First-principles data

According to r2SCAN, the (010) facet of brookite titanium dioxide (9.2 Å thick layer) has a surface energy of 1.15 J/m2. As measured, TiO2 (brookite, Pbca) has a mean surface energy of 1 J/m² (calorimetry). At the LDA level, manganese at the iron position in tetragonal YFeIrSi2 (space group I-4m2, #119) (1 out of 5) shows a density of states within about 0.4 eV of the Fermi level of 0.556 states/eV per atom, a spin polarisation near the Fermi level of -8.67 %, a net spin moment of the cell of 2.01 μB and a largest spin moment on one atom of 2.209 μB.